Calculated properties

4H-carborundum, Be(Si) center, on the hexagonal site of Si, net spin 1 μB at charge -1 and 0 μB at charge -2 by DD-r2SCAN + one-dimensional multiphonon theory with HSE06 coupling (remark: the carrier changes its orbital on the way; such values missed their lab check badly, and real capture can be far faster) -> direct nonradiative multiphonon electron capture cross section at T = 300 K, initial charge state -1 1.2e-22 cm²
elemental silicon, (C(Si) + Hᵢ) complex, net spin 0 μB at charge +1 and 1 μB at charge 0 by HISS + one-dimensional multiphonon theory with HSE06 coupling (remark: such values missed their lab check badly, and real capture can be far faster) -> direct NMP hole capture cross section, 300 K, charge state 0 2.6e-16 cm²
monoclinic hafnium(IV) oxide (P2₁/c, No. 14), P(O) center, on the O site with 3 Hf neighbours at a mean 2.08 Å, net spin 0 μB at charge +5 and 1 μB at charge +4, in a metastable form at charge +4 by HISS + one-dimensional multiphonon theory with HSE06 coupling (remark: it has rearranged away from the named sites; one charge is never the lowest (negative U); an unsure charge correction; other routes probably dominate; such values missed their lab check badly, and real capture can be far faster) -> direct nonradiative multiphonon electron capture cross section at T = 300 K, initial charge state +5 2.4e-18 cm²
gallium mononitride, Au(Ga) center, net spin 2 μB at charge 0 and 1 μB at charge -1 by DD-r2SCAN + one-dimensional multiphonon theory with HSE06 coupling (remark: from an extrapolated curve; other routes probably dominate; such values missed their lab check badly, and real capture can be far faster) -> direct nonradiative multiphonon electron capture cross section at T = 300 K, initial charge state 0 7e-24 cm², direct NMP hole capture cross section, 300 K, charge state -1 7.9e-22 cm²
monoclinic gallium sesquioxide, Li(Ga) center, on the Ga site with 4 O neighbours at a mean 1.84 Å, net spin 1 μB at charge -1 and 0 μB at charge -2, in a metastable form at charge -2 by DD-r2SCAN + one-dimensional multiphonon theory with HSE06 coupling (remark: the host also self-traps holes; from an extrapolated curve; other routes probably dominate; such values missed their lab check badly, and real capture can be far faster) -> direct NMP hole capture cross section, 300 K, charge state -2 1.3e-17 cm²
monoclinic indium gallium zinc oxide (P2/m, No. 10), Se(O) center, with its cations ordered, on the O site with 1 Ga + 3 In neighbours at a mean 2.15 Å, net spin 1 μB at charge +1 and 0 μB at charge 0, in a metastable form at charge +1 by HSE06 + one-dimensional multiphonon theory (remark: one charge is never the lowest (negative U); the carrier changes its orbital on the way; other routes probably dominate; depends on where the coupling is taken; such values missed their lab check badly, and real capture can be far faster) -> direct nonradiative multiphonon electron capture cross section at T = 300 K, initial charge state +1 5.6e-22 cm², direct nonradiative multiphonon electron capture cross section at T = 150 K, initial charge state +1 4.4e-23 cm², direct nonradiative multiphonon electron capture cross section at T = 450 K, initial charge state +1 3.1e-21 cm², nonradiative electron capture coefficient at 300 K, direct multiphonon emission, for a center initially in charge state +1 1.3e-14 cm³/s, activation energy of the electron capture cross-section near 300 K, charge state +1 0.11 eV
β-trisilicon tetranitride, Rhᵢ center, net spin 2 μB at charge +1 and 1 μB at charge 0 by HSE06 + one-dimensional multiphonon theory (remark: from an extrapolated curve; other routes probably dominate; such values missed their lab check badly, and real capture can be far faster) -> direct nonradiative multiphonon electron capture cross section at T = 300 K, initial charge state +1 2.4e-24 cm², direct nonradiative multiphonon electron capture cross section at T = 150 K, initial charge state +1 2.1e-24 cm², direct nonradiative multiphonon electron capture cross section at T = 450 K, initial charge state +1 5.6e-24 cm², nonradiative electron capture coefficient at 300 K, direct multiphonon emission, for a center initially in charge state +1 3.3e-17 cm³/s, activation energy of the electron capture cross-section near 300 K, charge state +1 0.03 eV